DFT results

ZnIn2SnP4 in I-42m, tetragonal / derived from HSE06 and from an estimate of the branch point (r2SCAN) / shifted charge neutrality level (CNL) relative to the CBM -0.87 eV